Computed values

hydroxylated (0001) surface of α-Al2O3, with terminal and bridging OH at 5.1 and 5.1 nm⁻² respectively, etch step *Al + *OH + HI(g) → *Al-I + H2O(g) (HI turning OH into H2O), simulation box with 1.37 nm² in-plane area; r2SCAN+rVV10; new Al-I bond length in the product: 2.50 Å